WSeS (Pnma), temperature: 300 | r2SCAN+rVV10 | maximum directional lattice thermal conductivity at room temperature from the Boltzmann transport equation with r2SCAN: 80.07 W m-1 K-1 | isotropic average of the lattice thermal conductivity tensor at room temperature without isotopic disorder (phonon Boltzmann equation, r2SCAN meta-GGA): 51.68 W m-1 K-1 | r2SCAN BTE 4ph share of heat-carrying phonon scattering at room temperature: 2.3 % | Λ at κ_cum/κL = 0.5 (r2SCAN phonon BTE, 300 K): 189.1 nm | BTE-calculated LTC along the a axis at room temperature using r2SCAN: 2.41 W m-1 K-1 | κL along b at room temperature (r2SCAN, phonon BTE): 80.07 W m-1 K-1
magnesium zinc nitride (Mg8ZnN6) (P63/mcm) | r2SCAN meta-GGA | maximum directional lattice thermal conductivity at room temperature from the Boltzmann transport equation with r2SCAN: 8.38 W m-1 K-1 | r2SCAN lattice thermal conductivity for 50 nm grains normalized to the bulk value at room temperature: 57.9 %